Calculated properties

LaLu3S6 (lanthanum lutetium sulfide) (space group P2_1/m) was studied in r²SCAN, where its mean Bader basin volume (La) equals 20.3 Å³, its mean Bader basin volume (Lu) equals 13.9 Å³ and its mean Bader basin volume (S) equals 27.9 Å³.
Within r²SCAN, CaMgPtGa (space group C2/m) is found to have a mean Bader basin volume (Ca) of 14.5 Å³, a mean Bader basin volume (Mg) of 12.2 Å³, a mean Bader basin volume (Pt) of 37.3 Å³ and a mean Bader basin volume (Ga) of 20.0 Å³.
AgGaSnTe4 (silver gallium tin telluride) (space group I-4) was studied in r2SCAN+rVV10, where its mean Bader basin volume (Ag) equals 25.0 Å³, its mean Bader basin volume (Ga) equals 18.4 Å³, its mean Bader basin volume (Sn) equals 26.1 Å³ and its mean Bader basin volume (Te) equals 40.1 Å³.
Within r²SCAN, Fr2ZnF6 (space group Fm-3m) is found to have a mean Bader basin volume (Fr) of 39.3 Å³, a mean Bader basin volume (Zn) of 6.7 Å³ and a mean Bader basin volume (F) of 16.0 Å³.
Within r²SCAN, AgGaCr4S8 (silver gallium chromium sulfide) (space group F-43m) is found to have a mean Bader basin volume (Ag) of 20.4 Å³, a mean Bader basin volume (Ga) of 13.3 Å³, a mean Bader basin volume (Cr) of 9.8 Å³ and a mean Bader basin volume (S) of 23.1 Å³.
Within r²SCAN, Ca4SiP4 (space group P-43n) is found to have a mean Bader basin volume (Ca) of 14.2 Å³, a mean Bader basin volume (Si) of 8.3 Å³ and a mean Bader basin volume (P) of 35.8 Å³.
intermetallic CuAu6Zn3 (space group P2_1/m) was studied in r²SCAN, where its mean Bader basin volume (Cu) equals 11.4 Å³, its mean Bader basin volume (Au) equals 18.8 Å³ and its mean Bader basin volume (Zn) equals 11.4 Å³.
Within r2SCAN+rVV10, Cs4N2Br3 (space group C2/c) is found to have a mean Bader basin volume (Cs) of 39.4 Å³, a mean Bader basin volume (N) of 18.3 Å³ and a mean Bader basin volume (Br) of 46.6 Å³.
La3PtAl3Ge2 (space group P-62m) was studied in r²SCAN, where its mean Bader basin volume (La) equals 22.5 Å³, its mean Bader basin volume (Pt) equals 34.6 Å³, its mean Bader basin volume (Al) equals 15.0 Å³ and its mean Bader basin volume (Ge) equals 28.9 Å³.
Within r²SCAN, Sc6TeSe3S2 (space group C2/m) is found to have a mean Bader basin volume (Sc) of 11.5 Å³, a mean Bader basin volume (Te) of 34.2 Å³, a mean Bader basin volume (Se) of 29.8 Å³ and a mean Bader basin volume (S) of 25.8 Å³.
Within r2SCAN+U, Ga2UBr6 (gallium uranium bromide) (space group P2_1/c) is found to have a mean Bader basin volume (Ga) of 25.7 Å³, a mean Bader basin volume (U) of 20.1 Å³ and a mean Bader basin volume (Br) of 39.9 Å³.
BaAgCuF6 (barium silver copper fluoride) (space group C2) was studied in r2SCAN+U, where its mean Bader basin volume (Ag) equals 15.6 Å³, its mean Bader basin volume (Ba) equals 25.7 Å³, its mean Bader basin volume (Cu) equals 9.2 Å³ and its mean Bader basin volume (F) equals 15.4 Å³.
Ca3Pd4Sn2P2 (calcium palladium tin phosphide) (space group P-3m1) was studied in r²SCAN, where its mean Bader basin volume (Ca) equals 12.9 Å³, its mean Bader basin volume (Pd) equals 23.0 Å³, its mean Bader basin volume (Sn) equals 23.6 Å³ and its mean Bader basin volume (P) equals 23.0 Å³.
Mn4FeCo10Si5 (manganese iron cobalt silicide) (space group R-3m) was studied in r²SCAN, where its mean Bader basin volume (Mn) equals 9.5 Å³, its mean Bader basin volume (Fe) equals 9.7 Å³, its mean Bader basin volume (Co) equals 11.2 Å³ and its mean Bader basin volume (Si) equals 11.7 Å³.
Rb2CaCeSe4 (rubidium calcium cerium selenide) (space group P2/m) was studied in r2SCAN+rVV10, where its mean Bader basin volume (Rb) equals 28.7 Å³, its mean Bader basin volume (Ca) equals 14.1 Å³, its mean Bader basin volume (Ce) equals 19.9 Å³ and its mean Bader basin volume (Se) equals 39.8 Å³.
Y8GeTe4S3 (space group R-3m) was studied in r2SCAN+rVV10, where its mean Bader basin volume (Y) equals 16.4 Å³, its mean Bader basin volume (Ge) equals 33.8 Å³, its mean Bader basin volume (Te) equals 39.2 Å³ and its mean Bader basin volume (S) equals 28.3 Å³.
Within r²SCAN, intermetallic LaZn13 (space group Fm-3c) is found to have a mean Bader basin volume (La) of 23.7 Å³ and a mean Bader basin volume (Zn) of 15.0 Å³.
Within r²SCAN, Mg2Co5ZnB2 (magnesium cobalt zinc boride) (space group P4/mbm) is found to have a mean Bader basin volume (Mg) of 5.0 Å³, a mean Bader basin volume (Co) of 13.6 Å³, a mean Bader basin volume (Zn) of 12.7 Å³ and a mean Bader basin volume (B) of 8.5 Å³.
Within r²SCAN, intermetallic V6Zn (space group R-3) is found to have a mean Bader basin volume (V) of 13.1 Å³ and a mean Bader basin volume (Zn) of 16.1 Å³.
Within r²SCAN, intermetallic Ca2MnRh2 (space group Immm) is found to have a mean Bader basin volume (Ca) of 14.1 Å³, a mean Bader basin volume (Mn) of 18.5 Å³ and a mean Bader basin volume (Rh) of 28.2 Å³.
Within r²SCAN, Ca2Pd4Sb3 (calcium palladium antimonide) (space group Cmce) is found to have a mean Bader basin volume (Ca) of 14.2 Å³, a mean Bader basin volume (Pd) of 21.7 Å³ and a mean Bader basin volume (Sb) of 24.5 Å³.
Ba2TaNb4O9 (barium tantalum niobium oxide) (space group P4/mmm) was studied in r²SCAN, where its mean Bader basin volume (Ba) equals 21.8 Å³, its mean Bader basin volume (Ta) equals 9.7 Å³, its mean Bader basin volume (Nb) equals 12.5 Å³ and its mean Bader basin volume (O) equals 12.3 Å³.
Within r²SCAN, Ba5Ag2AuO (barium silver gold oxide) (space group Cmc2_1) is found to have a mean Bader basin volume (Ba) of 34.5 Å³, a mean Bader basin volume (Ag) of 50.2 Å³, a mean Bader basin volume (Au) of 47.4 Å³ and a mean Bader basin volume (O) of 19.3 Å³.
RhAuAl2 (space group Amm2) was studied in r²SCAN, where its mean Bader basin volume (Rh) equals 23.8 Å³, its mean Bader basin volume (Au) equals 24.8 Å³ and its mean Bader basin volume (Al) equals 6.3 Å³.
Within r2SCAN+U, TlPuAs2O8 (space group C2/m) is found to have a mean Bader basin volume (Tl) of 31.4 Å³, a mean Bader basin volume (Pu) of 14.9 Å³, a mean Bader basin volume (As) of 8.4 Å³ and a mean Bader basin volume (O) of 17.3 Å³.
Au2TiTe3 (gold titanium telluride) (space group C2/m) was studied in r2SCAN+rVV10, where its mean Bader basin volume (Au) equals 23.8 Å³, its mean Bader basin volume (Ti) equals 11.2 Å³ and its mean Bader basin volume (Te) equals 31.4 Å³.
Within r²SCAN, La6Ge2VS14 (space group P3) is found to have a mean Bader basin volume (La) of 20.8 Å³, a mean Bader basin volume (Ge) of 12.1 Å³, a mean Bader basin volume (V) of 11.4 Å³ and a mean Bader basin volume (S) of 27.4 Å³.
Within r²SCAN, Cu3Si (copper silicide) (space group Pmm2) is found to have a mean Bader basin volume (Cu) of 11.2 Å³ and a mean Bader basin volume (Si) of 13.1 Å³.
Within r²SCAN, CsS2O4 (space group P2_1/c) is found to have a mean Bader basin volume (Cs) of 36.9 Å³, a mean Bader basin volume (S) of 13.4 Å³ and a mean Bader basin volume (O) of 18.5 Å³.
Within r²SCAN, V4AuC2As (space group P-6m2) is found to have a mean Bader basin volume (V) of 8.8 Å³, a mean Bader basin volume (Au) of 21.7 Å³, a mean Bader basin volume (C) of 11.1 Å³ and a mean Bader basin volume (As) of 17.9 Å³.
C8H20Cl4N2Pb (space group P2_1/c) was studied in r2SCAN+rVV10, where its mean Bader basin volume (N) equals 13.1 Å³, its mean Bader basin volume (H) equals 5.7 Å³, its mean Bader basin volume (Pb) equals 23.8 Å³, its mean Bader basin volume (C) equals 8.9 Å³ and its mean Bader basin volume (Cl) equals 34.8 Å³.
Mn2Pd3Cu2 (space group C2/m) was studied in r²SCAN, where its mean Bader basin volume (Mn) equals 11.1 Å³, its mean Bader basin volume (Pd) equals 16.9 Å³ and its mean Bader basin volume (Cu) equals 12.2 Å³.